Calculated properties

PET-OMat-S (machine-learned potential) gives a neutral Zr vacancy (8-fold site) in Zr3Pd4Sb4 (P1) (33-atom cell, from the pure elements) a formation energy of 1.94 eV.

SevenNet-l3i5 (machine-learned potential) predicts that a neutral Va_O center (site 2 of 3) in B2CuO6Sn (P-1) (30-atom cell, from the pure elements) has a formation energy of 4.11 eV.

GGA-PBEsol gives a neutral Al-on-Mo antisite in Mo2Zn9Al3 (P-3m1) (42-atom cell, from the pure elements) a formation energy of 2.07 eV.

LDA predicts that a neutral Te vacancy (site 2 of 2) in Ga8Te2Se3S3 (P1) (32-atom cell, from the pure elements) (remark: doubtful: it includes the strain energy of another functional's geometry) has a formation energy of 1.79 eV.

r²SCAN+D3(BJ) gives a neutral Va_Se center (next to 1 Mo and 2 V) in Mo3S6Se2V (Pm) (24-atom cell, from the pure elements) a formation energy of 2.18 eV.

GGA-PBEsol predicts that a neutral As-on-Ga antisite (next to 4 P) in Ga6P4SbAs (C222) (48-atom cell, from the pure elements) has a formation energy of 2.18 eV.

SevenNet-0 (machine-learned potential) predicts that a neutral Cu_Sn center in Cu9MgSn2 (C2/m) (36-atom cell, from the pure elements) has a formation energy of 0.17 eV.

optB88-vdW predicts that a neutral S-on-Te antisite in Hf3Zr2S8Te2 (P-3m1) (45-atom cell, from the pure elements) (remark: doubtful: it includes the strain energy of another functional's geometry) has a formation energy of -1.41 eV.

GGA-PBEsol gives a neutral Nb_Zr center in N3NbTiZr (I4mm) (30-atom cell, from the pure elements) a formation energy of 1.31 eV.

GGA-PBEsol gives a neutral F_i center in F6NaPdTl2 (I4/mmm) (30-atom cell, from the pure elements) a formation energy of -1.08 eV.

r²SCAN+SOC predicts that a neutral Ca interstitial in Ca2HfPt7P3 (I-4m2) (26-atom cell, from the pure elements) (remark: doubtful: it includes the strain energy of another functional's geometry) has a formation energy of 0.86 eV.

GGA-PBEsol predicts that a neutral Te-on-Ti antisite (7-fold site) in Ti2Te3 (R-3) (30-atom cell, Te-rich) has a formation energy of 2.07 eV.